Q: What does scalar-relativistic MP2 give for an isolated neutral He–Ni atom pair (lowest-energy state found, with respect to the isolated atoms) (remark: not checked against measurements)?
A: The interatomic potential energy U(r) at r = 0.25 Å is 762.5 eV, the interatomic potential energy U(r) at r = 0.3 Å is 490.3 eV, the interatomic potential energy U(r) at r = 0.35 Å is 327.0 eV, the interatomic potential energy U(r) at r = 0.4 Å is 225.6 eV, the interatomic potential energy U(r) at r = 0.45 Å is 160.4 eV and the interatomic potential energy U(r) at r = 0.5 Å is 117.1 eV.

Q: What does HSE06//r²SCAN+rVV10 give for bare HfO$_2$(001) (monoclinic, rearranged, 8.5 O replaced per nm², 2 F added per O removed) (periodic surface cell, 1.05 nm² in area) (remark: a rebuilt layer, which a real surface needn't reach)?
A: The valence band maximum of the slab's upper half relative to vacuum is -10.52 eV and the vacuum-referenced CBM projected on the upper half of the slab is -4.18 eV.

Task: estimate the ωB97M-V//ωB97X-D3(BJ) result for gaseous BMe(NH2)2 (name: diamino(methyl)borane).
Answer: IP_vert 9.24 eV

Task: estimate the r²SCAN + spin-orbit coupling + Boltzmann transport with a constant mean free path result for Sc3TlC [Pm-3m] (r2SCAN structure) (remark: the same calculation in r2SCAN missed its lab check; its Fermi surface is small, so slight doping could change this greatly).
Answer: low-field ordinary Hall constant at 295 K (positive if hole-like) -123 ×10⁻¹⁰ m³/C

Q: What does PBE0-D3(BJ)/SMD//B3LYP-D4 give for Si-Ge bond oxidation in SiGe (modeled as a SiH$_3$-GeH$_3$ cluster) by peracetic acid (PAA) in aqueous solution (one-step oxidation, [etchant] = 1 M, 3 extra explicit H2O) (remark: this method missed its lab check; ωB97M-V's barriers for Ge and SiGe are far above those from measured etch rates)?
A: The Gibbs free energy barrier at 25 °C (largest rise from the reactants or any preceding minimum) is 100.8 kJ/mol and the lg(k/s⁻¹) per bond from Eyring theory at 25 °C and c(etchant) = 1 mol/L is -4.9.

Q: What does RPBE//rev-vdW-DF2 give for Al(Me-amd)Cl* + Cl* formation from Al(Me-amd)Cl$_2$* on the Al/Ir-terminated (110) facet of IrAl (Me-amd: N,N'-dimethylacetamidinate) (remark: this method puts whole depositions too far uphill)?
A: The ΔE of reaction with adsorbates at infinite separation is 0.10 eV.

Task: estimate the r²SCAN+rVV10//rev-vdW-DF2 result for MoCp(CO)2 adsorbed on Mo(110) (remark: the same calculation in rev-vdW-DF2 missed its lab check).
Answer: E$_f$ (vs. Mo(s), CH$_4$(g), H$_2$O(g), H$_2$(g)) 5.68 eV

Task: estimate the CCSD(T)//PBE0-D3(BJ) result for the gas-phase reaction SnMe3(dmp) → SnMe3 + dmp (dmp: 3-dimethylaminopropyl) (remark: not checked against measurements).
Answer: BDE at 298 K 292.9 kJ/mol

Task: estimate the r²SCAN-D4//ωB97X-D3(BJ) result for gaseous Ir(N2) (name: (dinitrogen)iridium) (remark: not checked against measurements).
Answer: IP_vert 8.45 eV, IP_ad 8.54 eV and vertical electron affinity 1.20 eV

Task: estimate the r²SCAN result for a Ga atom (bonded to 4 O; 3.18 Å from the defect) at interstitial H (charge -1; as H on metal; nearest metals Ga at 1.6 Å, In at 2.5 Å, Ga at 3.0 Å, Ga at 3.2 Å and Ga at 3.5 Å) in amorphous ternary oxide containing indium and gallium in a mole ratio of 1 to 5 (remark: such values missed their lab check; a learned potential made the glass; usually not the lowest form at this charge).
Answer: gallium-71 quadrupolar coupling C_Q 11.9 MHz and η (EFG) 0.77

Task: estimate the optB88-vdW//rev-vdW-DF2 result for CCNH adsorbed on the Ni/Si-terminated NiSi(111) surface (remark: the same calculation in rev-vdW-DF2 missed its lab check).
Answer: formation energy referenced to gas-phase CH$_4$, NH$_3$ and H$_2$ 2.95 eV

Task: estimate the PBEsol (partly with r²SCAN force constants) + T-matrix and Boltzmann transport result for the point defect $\mathrm{Ge_{As}}$ in gallium arsenide (GaAs) (q = -1, without phonon-carrier scattering) (remark: the same calculation in r2SCAN missed its lab check on dopants that give free carriers; the defect's scattering is probably a little low; the change in the bonds probably reaches beyond the atoms calculated).
Answer: defect concentration for a 10% reduction in lattice thermal conductivity at 300 K 1.5e+20 cm⁻³